Computed values

Crystal; Functional; Remark; Result
CH3C(CH)C(CH)CH3 adsorbed on the Ru(10-11) surface; rev-vdW-DF2; this method missed its lab check; formation energy (against CH4(g) and H2(g)) 3.40 eV
SiBr2Cl on Si-terminated tetragonal WSi2(112); optB88-vdW//rev-vdW-DF2; the same calculation in rev-vdW-DF2 missed its lab check; formation energy (against HCl(g), SiH4(g), HBr(g) and H2(g)) -3.74 eV